First-principles data

Task: estimate the optB88-vdW//rev-vdW-DF2 result for AlH$_2$F adsorbed on the (10$\bar{1}$1) facet of Ni$_2$Al$_3$ with Al as the terminating layer (remark: the same calculation in rev-vdW-DF2 missed its lab check on binding energies).
Answer: harmonic free energy of adsorption at 10 Pa (200 °C) -1.05 eV, harmonic free energy of adsorption at 10 Pa (300 °C) -0.79 eV and harmonic free energy of adsorption at 10 Pa (400 °C) -0.54 eV